Task: estimate the HISS result for Ag4TeO5 (001) (I4/m) (t_film = 7.8 Å) (remark: doubtful: this k-mesh is coarse for a metal).
Answer: ionization potential 6.92 eV

Q: What does HSE06 hybrid DFT give for the (100) surface of BeZn3S4 (I-42m) (13.1 Å film)?
A: The electron affinity χ is 4.71 eV.

Task: estimate the DFT (PBEsol) result for Au2Cu4Sn3Bi3 (P3m1).
Answer: D(E) averaged from about 0.4 eV below to about 0.4 eV above EF 0.410 states/eV per atom

Q: What does HSE06 hybrid DFT give for a Ga substitutional on As (Ga_As) (4-fold site) in Sr2MgRh4As3 (C222) (sublattice concentration 1/9)?
A: The D(E) averaged from about 0.4 eV below to about 0.4 eV above EF is 0.374 states/eV per atom.

Task: estimate the r2SCAN+rVV10 result for a 2D sheet of NiCl2 (P6_3mc) (1-layer slab).
Answer: hole conductivity effective mass (directional harmonic mean) 0.818 m_e and largest on-site spin moment 1.595 μ_B

Task: estimate the PET-OMAD-S (machine-learned potential) result for BeAl6P2As5 (C2) (pair arrangement: intermediate).
Answer: pair association energy (negative favors association) 0.063 eV

Q: What does r2SCAN meta-GGA give for Ti3Ru (P4/mmm)?
A: The D(E) averaged from about 0.4 eV below to about 0.4 eV above EF is 1.105 states/eV per atom.

Task: estimate the r2SCAN meta-GGA result for Pd2CuAl (I4/mmm).
Answer: lattice parameter a 4.028 Å, unit-cell parameter c 6.693 Å, crystal density 9.279 g/cm3, mean distance to the closest neighbouring atom 2.618 Å and shortest interatomic distance 2.618 Å

Task: estimate the r2SCAN meta-GGA result for a slab model of the (100) surface of Na2Tl3Br5 (around 13 Å in thickness, indices relative to the ordered structure's axes).
Answer: electron affinity χ 2.97 eV

Task: estimate the PET-MAD-S 1.6 (machine-learned potential) result for KPbBr3 (Cmcm).
Answer: compression modulus 20 GPa

Task: estimate the r2SCAN+D3(BJ) result for an I substitutional on Te (I_Te) (site 2 of 4) in HfTiSe2Te2 (P3m1) (sublattice concentration 1/12).
Answer: D(E) averaged from about 0.4 eV below to about 0.4 eV above EF 0.422 states/eV per atom

Task: estimate the HSEsol result for a neutral O-site vacancy (v_O) (site 1 of 5) in ZnTe2V2O10 (P-1) (cell size N_atoms = 30).
Answer: theoretical electronic gap between occupied and empty levels 2.019 eV and total spin magnetic moment of the cell 2 μ_B